DFT results

With r2SCAN+rVV10, we obtain for a T-phase (P42/nmc) ZrO2 (101) film with 6 layers of metal ions and vacuum on both sides (indexed on a 3.6 × 3.6 × 5.2 Å cell, bare, doped with 1 Al for Zr and 1 interstitial H per 45 Å² cell, dopants in the middle layers) (remark: not checked against measurements; the doped film is only metastable) an energy to incorporate Al from α-Al₂O₃ and H2O while expelling monoclinic ZrO2 of 1.270 eV per Al and an absolute value of the change in the vacuum potential jump on dopant incorporation of 0.11 eV.
With r2SCAN on r2SCAN+rVV10 geometries, we obtain for a T-phase (P42/nmc) HfO2 (101) film with 6 layers of metal ions and vacuum on both sides (indexed on a 3.6 × 3.6 × 5.2 Å cell, bare, doped with 1 Al for Hf and 1 F for O per 45 Å² cell, dopants in the outermost cation layer) (remark: not checked against measurements; the doped film is only metastable) a solution energy (taking up corundum and HF and giving off monoclinic HfO2 and H2O) of -0.997 eV per Al and an E_vac offset change vs. undoped film (dopant-side face − far face) of 0.11 eV.